Simulation summary

RPBE-D3//r2SCAN+rVV10 run on PH3 on chlorinated m-HfO2(-111) with 2.3 on-top and 6.9 bridge-bonded Cl per nm², adsorbed without dissociation, 0.76/nm² (remark: not checked against measurements) finished: adsorption energy (negative if bound) = -0.22 eV
HSE06 ΔSCF on r2SCAN+rVV10 geometries run on NH2/NH-terminated β-Si3N4(0001) with 6.0 NH2 nm⁻² and 6.0 NH nm⁻², C atom (in C6H15O3Si; bonded to 2 H, O and C; one of 3 alike) of the adsorbed product of the step N-H* + Si(OEt)4 → N-Si(OEt)3* + EtOH, adsorbate coverage of 0.67 per nm² (remark: its lab check passed, but had no case like this; the product may have lower forms) finished: core-level C 1s binding energy (from the vacuum level of the adsorbate-free surface, calibrated to one measured line) = 290.97 eV
RPBE//r2SCAN+rVV10 run on Cl/Ge(100)-(2×1) with Cl-Ge-Ge-Cl dimers, etch step (*Ge)2(*GeCl)GeCl + H2O(g) + H2O(g) → (*Ge)2(*GeCl)Ge(OH) + HCl(g) + H2O(g) (H2O replacing Cl, with a second H2O as the proton's relay), in-plane cell area of 1.28 nm² (remark: not checked against measurements) finished: co-adsorption energy of both molecules before reaction (negative if bound) = 0.20 eV, reaction energy (from the separated reactants to the separated products) = 0.44 eV, reaction energy (from the separated reactants to the adsorbed products, before desorption) = 0.27 eV, desorption energy of both gaseous products = 0.17 eV
rev-vdW-DF2//r2SCAN+rVV10 run on bare Ru(0001), reaction MoO2Cl2 → MoOCl2* + O* at a full inhibitor layer of ethanol (bound by EtOH → C2H5O* + ½ H2; 5.7 per nm²), less one molecule per cell,, 1.57 nm² cell (remark: not checked against measurements; its electronic state is in doubt; the inhibitors move aside, over an unknown barrier; the top may be a constrained point on the way into the layer) finished: transition-state energy (relative to the separated reactants) = -0.58 eV, shift of the transition-state energy by the inhibitor (inhibited less uninhibited surface, each at its best site) = 1.94 eV
ωB97M-V//r2SCAN+rVV10 run on Si-CH3-terminated amorphous SiO2 (4.1 groups per nm²), reaction C-H* + RuO4 → C-(RuO4·H)*, supercell area of 1.45 nm² (remark: r2SCAN+rVV10 missed its lab check on barriers; may include the release of crowding strain; one patch of a glass that a learned potential made; the slab may have a lower form) finished: transition-state energy (relative to the separated reactants) = 0.82 eV
r2SCAN run on Σ9 (552)/(-1-12)[1-10] asymmetric tilt grain boundary in bcc Fe (remark: not checked against measurements) finished: work of cleaving the perfect crystal on the boundary's planes = 5.22 J/m²
ωB97M-V/SMD//B3LYP-D4 run on third transition state in the aqueous cleavage of the Hf-O bond of Hf(OH)3-OAl(OH)2(H2O) (a cluster model of doped or mixed HfO2) by HF2⁻, 3 further explicit waters, etchant at 1 mol/L, a path on which the metal first binds the new group; at this point: Hf-O breaks finished: Hf-O Wiberg bond order (bond to the leaving group) = 0.04, intrinsic atomic orbital charge on the central Hf = 1.85 e, intrinsic atomic orbital charge on the leaving O = -0.93 e
LC-ωPBE-D3(BJ)/SMD//B3LYP-D4 with no outer waters and a literature proton hydration energy run on reaction [RuF(H2O)5]²⁺ ⇌ [RuF(OH)(H2O)4]⁺ + H⁺ in aqueous solution (remark: the same calculation in ωB97M-V/SMD missed its lab check; the method's mean absolute error on like measurements is 4.1 log units) finished: pKa at 25 °C = 0.1
ωB97X-D3(BJ) run on transition state of the gas-phase reaction Al(CH3CH(CH3)O)(CH3)2 + SiH3OH → Al(CH3CH(CH3)O)(OSiH3)(CH3) + CH4, singlet path; second reactant: a molecular model of a lone silanol, in its smallest model; surface modeled: silica finished: H-C distance (forming bond) = 1.54 Å, H-C Mayer bond order (forming bond) = 0.33
r2SCAN run on amorphous form of InGaZnO4, O atom (neighbours Ga at 1.80 Å (which has 4 O), Ga at 1.90 Å (5 O), Zn at 1.93 Å (4 O); 3.62 Å from the defect) at an O vacancy holding one H (charge -1; as H on metal; the missing O was bonded to 2 In, 1 Ga and 1 Zn; nearest metals In at 2.1 Å, Ga at 2.1 Å, Zn at 2.2 Å, In at 2.3 Å and Zn at 3.3 Å) (remark: such values missed their lab check; a learned potential made the glass; it may ionize in a larger cell; metals trap two of the electrons, and in HSE06 such forms are almost never as stable as charge +1) finished: quadrupole coupling C_Q of ¹⁷O = 5.27 MHz, field-gradient asymmetry η = 0.36
r2SCAN-D4//PBE0-D3(BJ) run on gas-phase reaction [BCl2(NMe2)]2 → 2 BCl2(NMe2) (remark: not checked against measurements) finished: dissociation enthalpy at 298 K = 47.6 kJ/mol
r2SCAN with spin–orbit coupling + Boltzmann transport with a constant relaxation time run on ScRu3C in Pm-3m, after r2SCAN structural relaxation (remark: the same calculation in r2SCAN missed its lab check on Hall coefficients for a constant mean free path) finished: ordinary weak-field Hall coefficient at 295 K (negative if electron-like) = 2.11 ×10⁻¹⁰ m³/C
LAK on r2SCAN geometries run on amorphous In-Ga-Zn oxide (In:Ga:Zn = 4:2:3), Ga atom (bonded to 4 O; 3.12 Å from the defect) at interstitial H (charge -1; as a hydroxyl; nearest metals Zn at 2.6 Å, In at 2.6 Å, In at 2.7 Å, Ga at 2.8 Å and Ga at 3.1 Å) (remark: such values missed their lab check; a learned potential made the glass; it may ionize in a larger cell; metals trap two of the electrons, and in HSE06 such forms are almost never as stable as charge +1; the sign means little, as η is near 1) finished: quadrupole coupling C_Q of ⁷¹Ga = -8.4 MHz
LAK on r2SCAN geometries run on amorphous In-Ga-Zn-O (In:Ga:Zn = 5:1:6), In atom (neighbours O at 2.05, 2.07, 2.14 and 2.53 Å; nearest metal Ga at 2.83 Å; 1.96 Å from the defect) with the most spin in its sphere at an O vacancy (charge +1; the missing O was bonded to 2 In and 1 Ga; nearest metals Ga at 1.6 Å, In at 2.0 Å, Zn at 3.2 Å, Zn at 3.3 Å and In at 3.3 Å) (remark: not checked against measurements; a learned potential made the glass; the isotropic part lacks core polarization; this form is never the stable one in HSE06) finished: isotropic ¹¹⁵In hyperfine coupling = 1428 MHz, principal ¹¹⁵In hyperfine value (smallest in size) = 1332 MHz, principal ¹¹⁵In hyperfine value (middle in size) = 1338 MHz, principal ¹¹⁵In hyperfine value (largest in size) = 1614 MHz
RPBE//rev-vdW-DF2 run on the reaction W(CH3C(CH2)(CH3)N)((CH3)3CN)* → W((CH3)3CN)* + CH3C(CH2)(CH3)N* on Si-terminated tetragonal WSi2(112) (remark: the saddle has no imaginary mode on a rigid slab) finished: activation barrier from the adsorbed reactant = 1.73 eV
HSE06 on r2SCAN+rVV10 geometries run on freestanding (001)-oriented tetragonal ZrO2 (P42/nmc) thin film with a thickness of 6 cation layers, planes indexed using lattice constants 3.6, 3.6, 5.2 Å, after adsorption of 1 HCl on each face of the 26 Å² cell (remark: not checked against measurements) finished: energy of the crystal that it was cut from relative to the bulk monoclinic (P21/c) phase = 95.3 meV per cation